DFT results

Compound, Space group, Functional, Superconducting temperature at other mu star (0.10) [K], Superconducting temperature at other mu star (0.16) [K]
V4Al3, "I4/mmm, tetragonal", r²SCAN, 0.14, 0.00
Ca2Ir2Cu, "Immm, orthorhombic", PBEsol + spin-orbit coupling, 0.00, 0.00
YNi12B6, R-3m, r²SCAN, 0.00, 0.00
PaO2, Fm-3m, PBEsol + spin-orbit coupling, 0.57, 0.00